Compound, Case, Method, Remark, Effective correlation energy U [eV]
N on O's site in amorphous InGaZnO4, mean over sites, HISS, "a learned potential made the glass; not checked against measurements, and a related check on crystals missed; a single hole may be bound too weakly", 0.43